DFT results

| crystal | system | functional | remark | average ICOHP of the Br-Ge bonds for added Br coordinated to 1 Ge [eV] | avg. Br-Ge bond order from ICOBI, added Br on 1 Ge |
|---|---|---|---|---|---|
| initially bare rutile GeO2(110), after adsorbing 0.9 HBr per nm² | 1.07 nm² cell | r²SCAN+rVV10 | from a provisional projection; sensitive to the slab's thickness | -5.09 | 0.72 |